First-principles data

Crystal & Symmetry & Theory & Powder SHG coefficient [pm/V] & max. d$_{SHG}$ (all polarizations parallel) [pm/V] & Miller's rule coefficient Δ [pm/V] \\
\hline
tetragonal aluminium antimonate (AlSbO$_{4}$) & I4$_{1}$md, tetragonal & r²SCAN & 0.32 & 0.76 & 0.017 \\
trigonal sulphur (S) & P3$_{2}$21, trigonal & r²SCAN & 0.27 & 0.39 & 0.003 \\
rhombohedral Al$_{2}$Zn$_{3}$SeS$_{5}$ & R3, rhombohedral & r²SCAN & 3.79 & 5.24 & 0.056 \\
ZnBeGe2N4 & I-4 & r²SCAN & 3.93 & 5.37 & 0.050 \\
orthorhombic Ga$_{2}$GeO$_{4}$ & Ama2, orthorhombic & r²SCAN & 2.53 & 4.73 & 0.152 \\
tetragonal Cd$_{3}$HgTe$_{4}$ & I$\bar{4}$2m, tetragonal & r²SCAN & 114 & 156 & 0.250 \\
rhombohedral magnesium sulphide (MgS) & R3m, rhombohedral & r²SCAN & 0.78 & 1.01 & 0.037 \\
hexagonal barium hexagallate (BaGa$_{12}$O$_{19}$) & P6$_{3}$mc, hexagonal & r²SCAN & 0.09 & 0.23 & 0.004 \\